Simulation summary

N2OZr2 in Cm by PBEsol (remark: doubtful) => enthalpy of formation -2.21 eV per atom
AsPdSe in P213, (110) slab, thickness t = 12.9 Å by PET-MAD-S 1.6 (machine-learned potential) => surface formation energy 0.78 J/m²